DFT results

[GGA-PBEsol] PtTiCuAl (space group P42/mmc): lowest optical phonon at the zone centre (negative if imaginary) = -35.08 cm⁻¹
[r²SCAN] ordered Mg0.5Zn0.5Hf0.25Zr1.75 (space group I4mm), +2% [001] uniaxial strain: lowest optical phonon at the zone centre (negative if imaginary) = 74.63 cm⁻¹
[PBE0] Ba2MnTeO6 (space group Fm-3m), biaxial ε_∥ = +0.75%, (001) plane (remark: not the ground state): lowest optical phonon at the zone centre (negative if imaginary) = 94.77 cm⁻¹
[GGA-PBEsol] Rb2PdF5 (space group P4/mmm), biaxial ε_∥ = +2.4%, (100) plane: lowest optical phonon at the zone centre (negative if imaginary) = 34.04 cm⁻¹